DFT results

With mBEEF, we obtain for the (010) surface of Cu2SiS2Se (Imm2) (22.0 Å film) an EA of 4.13 eV.
Calculations on As substituting for P in YNiP2 (I-4m2) (1 in 18) with PBEsol+DMFT yield a largest screened d-shell local moment in the paramagnetic phase of 0.039 μ_B and a largest instantaneous d-shell moment m_inst of 0.987 μ_B.
Calculations on a Cu dopant on a Co site in hexagonal Co1 F3 Fr1 (P6₃/mmc) (sublattice concentration 1/6) with r2SCAN+rVV10 yield a total spin moment ms of the cell of 16 μ_B.
Calculations on P substituting for O (site 1 of 4) in Bi2Fe4O9 (Pbam) (1 in 18) with r2SCAN+rVV10 (remark: not the ground state; doubtful: it includes the strain energy of another functional's geometry) yield an energy of substitution of 4.66 eV.
With GGA-PBEsol, we obtain for a neutral Ga-site vacancy (14-fold site) in rhombohedral Ga3 Rh4 Sc1 (R-3m) (32-site supercell) a DOS within ~0.4 eV of EF of 0.240 states/eV per atom.
Calculations on Ni substituting for Pd in PdAl5 (I4/mcm) (1 in 8) with mBEEF (remark: doubtful: it includes the strain energy of another functional's geometry) yield an energy of substitution of 0.67 eV.
With HSE06, we obtain for the monoclinic Ag3 Al1 (001) surface (C2/c) (d_slab = 4.7 Å) a DOS within ~0.2 eV of EF of 0.351 states/eV per atom.
With GGA-PBEsol, we obtain for a neutral C interstitial in RhZn7 (Fm-3m) (32-atom cell) a DOS within ~0.4 eV of EF of 0.299 states/eV per atom.
Calculations on BaSr3Mg2S4Br4 (Amm2) with AM05 (remark: doubtful: it includes the strain energy of another functional's geometry) yield a ΔEf of -2.02 eV atom⁻¹.
With r2SCAN+D3(BJ), we obtain for the (10-10) surface of Mg3Y3IrPt2 (P-62m) (6.3 Å film) (remark: doubtful) a DOS within ~0.2 eV of EF of 0.633 states/eV per atom.
With r2SCAN+rVV10, we obtain for the tetragonal Co2 Ni1 (001) surface (I4₁/amd) (d_slab = 10.3 Å) (remark: doubtful: it includes the strain energy of another functional's geometry) a surface energy σ of 2.82 J/m².
With HSE12s, we obtain for orthorhombic I5 K3 Na2 (Immm) a calculated band gap of 4.68 eV.